compound & system & method & remark & result \\
\hline
(100) LiF surface & ligand transfer F* + SiH2Cl2 → Cl* + SiH2FCl, which hands Cl to a top Li atom (originally bonded to 5 F), simulation cell with a 1.18 nm² cross-section parallel to the surface & transition-state theory on r²SCAN+rVV10 & this method missed its lab check on barriers; a higher saddle may lie on the way; a lower path may exist; the saddle may be that of another motion & log10 of the rate per empty site in s⁻¹ for gas-phase reactant at 1 Torr crossing the barrier at 150 °C -8.1; log10 of the rate per empty site in s⁻¹ for gas-phase reactant at 1 Torr crossing the barrier at 250 °C -6.3; log10 of the rate per empty site in s⁻¹ for gas-phase reactant at 1 Torr crossing the barrier at 350 °C -5.0; log10 of the rate constant (s⁻¹) from the adsorbed state at 150 °C -0.4; log10 of the rate constant (s⁻¹) from the adsorbed state at 250 °C 2.0; log10 of the rate constant (s⁻¹) from the adsorbed state at 350 °C 3.6 \\
Ge(111) with every top Ge atom bearing a single F & etch step (*Ge)3GeF + MeOH(g) → (*Ge)3Ge(OCH3) + HF(g) (MeOH replacing F), simulation cell with a 1.25 nm² cross-section parallel to the surface & transition-state theory on HSE06-D3(BJ)//r²SCAN+rVV10 & r2SCAN+rVV10 missed its lab check on barriers & log10 of the rate per empty site in s⁻¹ for gas-phase reactant at 1 Torr crossing the barrier at 25 °C 1.1; log10 of the rate per empty site in s⁻¹ for gas-phase reactant at 1 Torr crossing the barrier at 250 °C 0.9; log10 of the rate per empty site in s⁻¹ for gas-phase reactant at 1 Torr crossing the barrier at 600 °C 1.0; log10 of the rate constant (s⁻¹) from the adsorbed state at 25 °C 4.9; log10 of the rate constant (s⁻¹) from the adsorbed state at 250 °C 8.1; log10 of the rate constant (s⁻¹) from the adsorbed state at 600 °C 9.9 \\
low-cristobalite SiO2(101) with 4.9 single silanol groups per square nanometre & reaction O-Sb(OEt)2* + H → O-Sb(OEt)* + EtOH (ligand's removal by a hydrogen atom; following O-H* + Sb(OEt)3 → O-Sb(OEt)2* + EtOH; the grafted Sb is bonded to one O of the surface), cell cross-section 1.63 nm² parallel to the surface & transition-state theory on r²SCAN+rVV10 & not checked against measurements; a lower path may exist & base-10 logarithm of the per-site rate (s⁻¹, per free site) of barrier crossing from the gas at 1 Torr and 100 °C -0.7; base-10 logarithm of the per-site rate (s⁻¹, per free site) of barrier crossing from the gas at 1 Torr and 200 °C 0.5; base-10 logarithm of the per-site rate (s⁻¹, per free site) of barrier crossing from the gas at 1 Torr and 300 °C 1.2; base-10 logarithm of the per-site rate (s⁻¹, per free site) of barrier crossing from the gas at 1 Torr and 400 °C 1.7 \\
(110) CuCl surface & ligand transfer Cl* + HBr → Br* + HCl, which hands Br to a top Cu atom (originally bonded to 3 Cl), simulation cell with a 1.60 nm² cross-section parallel to the surface & transition-state theory on RPBE//r²SCAN+rVV10 & r2SCAN+rVV10 missed its lab check on barriers; a lower path may exist; the whole slab distorted, so it may not be the real surface & log10 of the rate per empty site in s⁻¹ for gas-phase reactant at 1 Torr crossing the barrier at 150 °C -3.2; log10 of the rate per empty site in s⁻¹ for gas-phase reactant at 1 Torr crossing the barrier at 250 °C -2.2; log10 of the rate per empty site in s⁻¹ for gas-phase reactant at 1 Torr crossing the barrier at 350 °C -1.5 \\
otherwise bare GaN(11-20) & reaction NH3(g) + C2H5* → NH2* + C2H6(g) (exchange with a surface group; the molecule's H atom bonds to the surface group's C atom, and the rest of the molecule stays on the surface) at a surface Ga atom, co-adsorbed H on an adjacent N, slab supercell with 1.14 nm² surface area per side & transition-state theory on r²SCAN+rVV10 & not checked against measurements; the barrier may be largely the molecule's release from another site; the products lie above the transition state & base-10 logarithm of the per-site rate (s⁻¹, per free site) of barrier crossing from the gas at 1 Torr and 700 °C 2.2; base-10 logarithm of the per-site rate (s⁻¹, per free site) of barrier crossing from the gas at 1 Torr and 900 °C 2.3; base-10 logarithm of the per-site rate (s⁻¹, per free site) of barrier crossing from the gas at 1 Torr and 1100 °C 2.4 \\
clean cation-polar (A) GaAs(111)-2×2 surface & reaction PH3(g) → PH2* + H* (dissociative adsorption; PH2 goes to the Ga atom and H to the As atom) at two bonded surface atoms (bare Ga and bare As), cell cross-section 1.66 nm² parallel to the surface & transition-state theory on rev-vdW-DF2//r²SCAN+rVV10 & r2SCAN+rVV10 missed its lab check on barriers & base-10 logarithm of the per-site rate (s⁻¹, per free site) of barrier crossing from the gas at 1 Torr and 400 °C -3.5; base-10 logarithm of the per-site rate (s⁻¹, per free site) of barrier crossing from the gas at 1 Torr and 550 °C -2.4; base-10 logarithm of the per-site rate (s⁻¹, per free site) of barrier crossing from the gas at 1 Torr and 700 °C -1.6; log10 of the rate constant in s⁻¹ from the adsorbed state at 400 °C 3.7; log10 of the rate constant in s⁻¹ from the adsorbed state at 550 °C 5.2; log10 of the rate constant in s⁻¹ from the adsorbed state at 700 °C 6.3 \\
fluorinated β-Ga2O3 (010) surface with an F coverage of 11.6 nm⁻² & ligand transfer F* + PCl3 → Cl* + PFCl2, which hands Cl to a top Ga atom (originally bonded to 3 F and 2 O), simulation cell with a 1.37 nm² cross-section parallel to the surface & transition-state theory on r²SCAN+rVV10 & this method missed its lab check on barriers; the surface is metastable, as it has a lower form & log10 of the rate per empty site in s⁻¹ for gas-phase reactant at 1 Torr crossing the barrier at 150 °C 3.4; log10 of the rate per empty site in s⁻¹ for gas-phase reactant at 1 Torr crossing the barrier at 250 °C 3.0; log10 of the rate per empty site in s⁻¹ for gas-phase reactant at 1 Torr crossing the barrier at 350 °C 2.7; log10 of the rate constant (s⁻¹) from the adsorbed state at 150 °C 5.7; log10 of the rate constant (s⁻¹) from the adsorbed state at 250 °C 7.0; log10 of the rate constant (s⁻¹) from the adsorbed state at 350 °C 7.9 \\
Si0.5Ge0.5(100), with OH on each dimer's Si and H on its Ge, on alternate sides of the row & reaction O-H* + TiCl4 → O-TiCl3* + HCl (first ligand exchange), cell cross-section 1.22 nm² parallel to the surface & transition-state theory on r²SCAN+rVV10 & this method missed its lab check on barriers; one random arrangement of the alloy & base-10 logarithm of the per-site rate (s⁻¹, per free site) of barrier crossing from the gas at 1 Torr and 300 °C 4.2; base-10 logarithm of the per-site rate (s⁻¹, per free site) of barrier crossing from the gas at 1 Torr and 400 °C 3.8; log10 of the rate constant in s⁻¹ from the adsorbed state at 100 °C 7.1; log10 of the rate constant in s⁻¹ from the adsorbed state at 200 °C 8.4; log10 of the rate constant in s⁻¹ from the adsorbed state at 300 °C 9.2; log10 of the rate constant in s⁻¹ from the adsorbed state at 400 °C 9.8 \\
Si(100)-(2×1):H (one H per dimer atom) & reaction Si-H* + SiH3(NSi2H6) → Si-NSi2H6* + SiH4 (ligand's swap with surface hydrogen), calculated in a cell of 1.18 square nanometers & transition-state theory on HSE06-D3(BJ)//r²SCAN+rVV10 & not checked against measurements & log10 reaction rate (s⁻¹ per free site, from the gas, 1 Torr, 100 °C) -14.0; log10 reaction rate (s⁻¹ per free site, from the gas, 1 Torr, 200 °C) -11.3; log10 reaction rate (s⁻¹ per free site, from the gas, 1 Torr, 300 °C) -9.5; log10 reaction rate (s⁻¹ per free site, from the gas, 1 Torr, 400 °C) -8.2; log10 of the rate constant (s⁻¹) for reaction from the adsorbed state at 100 °C -9.9; log10 of the rate constant (s⁻¹) for reaction from the adsorbed state at 200 °C -5.5 \\
Ge(001) surface with a 2×1 surface unit cell and H termination & reaction Si2H6(g) + H* → Si2H5* + H2(g) (exchange with a surface group; the molecule's Si atom gives one of its own H atoms to the leaving group, and takes the surface's) at a surface Sn atom next to Ge, cell cross-section 2.56 nm² parallel to the surface & transition-state theory on rev-vdW-DF2//r²SCAN+rVV10 & not checked against measurements & base-10 logarithm of the per-site rate (s⁻¹, per free site) of barrier crossing from the gas at 1 Torr and 300 °C -11.9; base-10 logarithm of the per-site rate (s⁻¹, per free site) of barrier crossing from the gas at 1 Torr and 400 °C -9.6; base-10 logarithm of the per-site rate (s⁻¹, per free site) of barrier crossing from the gas at 1 Torr and 500 °C -7.8; log10 of the rate constant in s⁻¹ from the adsorbed state at 300 °C -3.6; log10 of the rate constant in s⁻¹ from the adsorbed state at 400 °C -1.0; log10 of the rate constant in s⁻¹ from the adsorbed state at 500 °C 1.0 \\
clean AlAs(001)-c(4×4)β & reaction Ga(CH3)3(g) → Ga(CH3)2* + CH3* (dissociative adsorption) at the two atoms of one dimer (bare As and bare As), the dimer is the middle one of its block, 1.28 nm² cell & transition-state theory on RPBE//r²SCAN+rVV10 & r2SCAN+rVV10 missed its lab check on barriers; a lower path may exist & base-10 logarithm of the per-site rate (s⁻¹, per free site) of barrier crossing from the gas at 1 Torr and 400 °C -13.8; base-10 logarithm of the per-site rate (s⁻¹, per free site) of barrier crossing from the gas at 1 Torr and 550 °C -11.2; base-10 logarithm of the per-site rate (s⁻¹, per free site) of barrier crossing from the gas at 1 Torr and 700 °C -9.4 \\
AlN (000-1) surface, H-covered & reaction AlCH3(g) + H* → AlH(CH3)* (insertion in a surface bond) at a surface N atom, H on three of every four top atoms, 1.00 nm² cell & transition-state theory on RPBE//r²SCAN+rVV10 & not checked against measurements & log10 reaction rate (s⁻¹ per free site, from the gas, 1 Torr, 1600 °C) 2.7; log10 of the rate constant (s⁻¹) for reaction from the adsorbed state at 1100 °C 10.7; log10 of the rate constant (s⁻¹) for reaction from the adsorbed state at 1350 °C 11.1; log10 of the rate constant (s⁻¹) for reaction from the adsorbed state at 1600 °C 11.4 \\
InN (000-1) face covered with adsorbed hydrogen & reaction Ga(CH3)3(g) + H* → Ga(CH3)2* + CH4(g) (exchange with a surface group; the molecule's C atom bonds to the surface group's H atom, and the rest of the molecule stays on the surface) at a surface N atom, 0.75 ML H coverage, 1.30 nm² surface cell & transition-state theory on ωB97M-V//r²SCAN+rVV10 & not checked against measurements & base-10 logarithm of the per-site rate (s⁻¹, per free site) of barrier crossing from the gas at 1 Torr and 400 °C 0.6; base-10 logarithm of the per-site rate (s⁻¹, per free site) of barrier crossing from the gas at 1 Torr and 550 °C 0.5; base-10 logarithm of the per-site rate (s⁻¹, per free site) of barrier crossing from the gas at 1 Torr and 700 °C 0.5; log10 of the rate constant in s⁻¹ from the adsorbed state at 400 °C 0.6; log10 of the rate constant in s⁻¹ from the adsorbed state at 550 °C 3.0; log10 of the rate constant in s⁻¹ from the adsorbed state at 700 °C 4.7 \\
amorphous AlOF & ligand transfer F* + HI → I* + HF, which hands I to a top Al atom (originally bonded to 4 F and 2 O), 1.39 nm² cell & transition-state theory on rev-vdW-DF2//r²SCAN+rVV10 & r2SCAN+rVV10 missed its lab check on barriers; a higher saddle may lie on the way; a lower path may exist; one site of one small amorphous model; the barrier may be largely the molecule's release from another site; the products lie above the transition state; the starting site has a lower form & log10 of the rate per empty site in s⁻¹ for gas-phase reactant at 1 Torr crossing the barrier at 150 °C -4.0; log10 of the rate per empty site in s⁻¹ for gas-phase reactant at 1 Torr crossing the barrier at 250 °C -2.9; log10 of the rate per empty site in s⁻¹ for gas-phase reactant at 1 Torr crossing the barrier at 350 °C -2.1; log10 of the rate constant (s⁻¹) from the adsorbed state at 150 °C -0.1; log10 of the rate constant (s⁻¹) from the adsorbed state at 250 °C 2.2; log10 of the rate constant (s⁻¹) from the adsorbed state at 350 °C 3.8 \\
β-Si3N4(0001) functionalized with 6.0 NH2 and 6.0 NH per square nanometer & reaction N-SiH2(NMe2)* + NH3 → N-SiH2(NH2)* + HNMe2 (co-reactant's ligand exchange; following N-H* + SiH2(NMe2)2 → N-SiH2(NMe2)* + HNMe2; the grafted Si is bonded to one NH of the surface), calculated in a cell of 1.50 square nanometers & transition-state theory on r²SCAN+rVV10 & this method missed its lab check on barriers & log10 reaction rate (s⁻¹ per free site, from the gas, 1 Torr, 100 °C) -12.6; log10 reaction rate (s⁻¹ per free site, from the gas, 1 Torr, 200 °C) -9.5; log10 reaction rate (s⁻¹ per free site, from the gas, 1 Torr, 300 °C) -7.4; log10 reaction rate (s⁻¹ per free site, from the gas, 1 Torr, 400 °C) -5.9; log10 of the rate constant (s⁻¹) for reaction from the adsorbed state at 100 °C -8.0; log10 of the rate constant (s⁻¹) for reaction from the adsorbed state at 200 °C -4.2 \\
otherwise bare InAs(110) & reaction H2(g) + Cl* → H* + HCl(g) (exchange with a surface group; the molecule's H atom bonds to the surface group's Cl atom, and the rest of the molecule stays on the surface) at a surface In atom, co-adsorbed H on an adjacent As, slab supercell with 1.57 nm² surface area per side & transition-state theory on r²SCAN+rVV10 & not checked against measurements; a lower path may exist & base-10 logarithm of the per-site rate (s⁻¹, per free site) of barrier crossing from the gas at 1 Torr and 400 °C -7.9; base-10 logarithm of the per-site rate (s⁻¹, per free site) of barrier crossing from the gas at 1 Torr and 550 °C -5.7; base-10 logarithm of the per-site rate (s⁻¹, per free site) of barrier crossing from the gas at 1 Torr and 700 °C -4.2 \\
hydroxylated Al2O3(0001) of the α phase, with 15.3 bridging OH groups per nm² & reaction O-AlMe(OiPr)* + N2O → O-Al(OMe)(OiPr)* + N2 (oxidant's insertion; following O-H* + AlMe2(OiPr) → O-AlMe(OiPr)* + CH4; the grafted Al is bonded to one O and one OH of the surface), calculated in a cell of 1.37 square nanometers & transition-state theory on HSE06-D3(BJ)//r²SCAN+rVV10 & not checked against measurements & log10 reaction rate (s⁻¹ per free site, from the gas, 1 Torr, 100 °C) -17.6; log10 reaction rate (s⁻¹ per free site, from the gas, 1 Torr, 200 °C) -13.4; log10 reaction rate (s⁻¹ per free site, from the gas, 1 Torr, 300 °C) -10.6; log10 reaction rate (s⁻¹ per free site, from the gas, 1 Torr, 400 °C) -8.6; log10 of the rate constant (s⁻¹) for reaction from the adsorbed state at 100 °C -12.8; log10 of the rate constant (s⁻¹) for reaction from the adsorbed state at 200 °C -7.7 \\
fluorinated wz-ZnO(10-10), 11.9 F nm⁻² & ligand transfer F* + WCl6 → Cl* + WFCl5, which hands Cl to a top Zn atom (originally bonded to 4 F and 1 O), simulation cell with a 1.34 nm² cross-section parallel to the surface & transition-state theory on rev-vdW-DF2//r²SCAN+rVV10 & r2SCAN+rVV10 missed its lab check on barriers; the surface is metastable, as it has a lower form & log10 of the rate per empty site in s⁻¹ for gas-phase reactant at 1 Torr crossing the barrier at 150 °C -2.4; log10 of the rate per empty site in s⁻¹ for gas-phase reactant at 1 Torr crossing the barrier at 250 °C -1.8; log10 of the rate per empty site in s⁻¹ for gas-phase reactant at 1 Torr crossing the barrier at 350 °C -1.4; log10 of the rate constant (s⁻¹) from the adsorbed state at 150 °C 5.1; log10 of the rate constant (s⁻¹) from the adsorbed state at 250 °C 6.5; log10 of the rate constant (s⁻¹) from the adsorbed state at 350 °C 7.4 \\
hydroxylated m-HfO2(-111) (2.3 terminal OH nm⁻², 2.3 bridging OH nm⁻²) & reaction O-ZrCl3* + H2O → O-ZrCl2(OH)* + HCl (co-reactant's ligand exchange; following O-H* + ZrCl4 → O-ZrCl3* + HCl; the grafted Zr is bonded to two O and one OH of the surface), calculated in a cell of 1.31 square nanometers & transition-state theory on RPBE//r²SCAN+rVV10 & r2SCAN+rVV10 missed its lab check on barriers; a higher saddle may lie on the way; the barrier may be largely the molecule's release from another site & log10 reaction rate (s⁻¹ per free site, from the gas, 1 Torr, 300 °C) -0.9; log10 reaction rate (s⁻¹ per free site, from the gas, 1 Torr, 400 °C) -0.3; log10 of the rate constant (s⁻¹) for reaction from the adsorbed state at 100 °C -1.0; log10 of the rate constant (s⁻¹) for reaction from the adsorbed state at 200 °C 2.2; log10 of the rate constant (s⁻¹) for reaction from the adsorbed state at 300 °C 4.2; log10 of the rate constant (s⁻¹) for reaction from the adsorbed state at 400 °C 5.7 \\
clean InP(110) & reaction H2O(g) → OH* + H* (dissociative adsorption; OH goes to the In atom and H to the P atom) at two bonded surface atoms (bare In and bare P), 1.47 nm² cell & transition-state theory on RPBE//r²SCAN+rVV10 & r2SCAN+rVV10 missed its lab check on barriers & log10 reaction rate (s⁻¹ per free site, from the gas, 1 Torr, 400 °C) -4.1; log10 reaction rate (s⁻¹ per free site, from the gas, 1 Torr, 550 °C) -2.9; log10 reaction rate (s⁻¹ per free site, from the gas, 1 Torr, 700 °C) -2.0; log10 of the rate constant (s⁻¹) for reaction from the adsorbed state at 400 °C 3.0; log10 of the rate constant (s⁻¹) for reaction from the adsorbed state at 550 °C 4.8; log10 of the rate constant (s⁻¹) for reaction from the adsorbed state at 700 °C 6.0 \\
otherwise H-covered 4H-SiC(0001) & reaction H(g) + SiH2Cl* → SiH2* + HCl(g) (abstraction by a radical) at a surface Si atom, co-adsorbed H on an adjacent Si, slab supercell with 0.98 nm² surface area per side & transition-state theory on ωB97M-V//r²SCAN+rVV10 & r2SCAN+rVV10 missed its lab check on barriers & base-10 logarithm of the per-site rate (s⁻¹, per free site) of barrier crossing from the gas at 1 Torr and 1100 °C 3.2; base-10 logarithm of the per-site rate (s⁻¹, per free site) of barrier crossing from the gas at 1 Torr and 1350 °C 3.6; base-10 logarithm of the per-site rate (s⁻¹, per free site) of barrier crossing from the gas at 1 Torr and 1600 °C 3.9 \\
amorphous Ta2O5 with 4.7 OH per nm² & reaction O-Zr(NMe2)3* + H2O → O-Zr(NMe2)2(OH)* + HNMe2 (co-reactant's ligand exchange; following O-H* + Zr(NMe2)4 → O-Zr(NMe2)3* + HNMe2; the grafted Zr is bonded to two O and one OH of the surface), 1.27 nm² cell & transition-state theory on rev-vdW-DF2//r²SCAN+rVV10 & r2SCAN+rVV10 missed its lab check on barriers; a higher saddle may lie on the way; one patch of a glass that a learned potential made; the reference surface relaxed to a lower form; the starting fragment isn't quite the equation's & base-10 logarithm of the per-site rate (s⁻¹, per free site) of barrier crossing from the gas at 1 Torr and 100 °C 0.6; base-10 logarithm of the per-site rate (s⁻¹, per free site) of barrier crossing from the gas at 1 Torr and 200 °C 1.0; base-10 logarithm of the per-site rate (s⁻¹, per free site) of barrier crossing from the gas at 1 Torr and 300 °C 1.2; base-10 logarithm of the per-site rate (s⁻¹, per free site) of barrier crossing from the gas at 1 Torr and 400 °C 1.4; log10 of the rate constant in s⁻¹ from the adsorbed state at 100 °C 1.6; log10 of the rate constant in s⁻¹ from the adsorbed state at 200 °C 3.9 \\
anatase TiO2(001) ALD starting surface with 4.7 terminal hydroxyls (OH) per nm² & reaction OH* + MeOH → OMe* + H2O (surface group's replacement), cell cross-section 1.28 nm² parallel to the surface & transition-state theory on rev-vdW-DF2//r²SCAN+rVV10 & not checked against measurements; the products lie above the transition state & base-10 logarithm of the per-site rate (s⁻¹, per free site) of barrier crossing from the gas at 1 Torr and 100 °C 4.7; base-10 logarithm of the per-site rate (s⁻¹, per free site) of barrier crossing from the gas at 1 Torr and 200 °C 4.0; base-10 logarithm of the per-site rate (s⁻¹, per free site) of barrier crossing from the gas at 1 Torr and 300 °C 3.6; base-10 logarithm of the per-site rate (s⁻¹, per free site) of barrier crossing from the gas at 1 Torr and 400 °C 3.3; log10 of the rate constant in s⁻¹ from the adsorbed state at 100 °C 6.5; log10 of the rate constant in s⁻¹ from the adsorbed state at 200 °C 7.8 \\
fluorinated bixbyite In2O3(111) with 10.1 F/nm² & etch step HF(g) → F (on 1 In) + H (on 1 O) (HF splitting its H-F bond, starting over In and O), simulation cell with a 1.78 nm² cross-section parallel to the surface & transition-state theory on rev-vdW-DF2//r²SCAN+rVV10 & not checked against measurements; a higher saddle may lie on the way; the surface has many forms, and lower ones may exist & log10 of the rate per empty site in s⁻¹ for gas-phase reactant at 1 Torr crossing the barrier at 600 °C 4.3; log10 of the rate constant (s⁻¹) from the adsorbed state at 25 °C 2.7; log10 of the rate constant (s⁻¹) from the adsorbed state at 250 °C 7.1; log10 of the rate constant (s⁻¹) from the adsorbed state at 600 °C 9.5 \\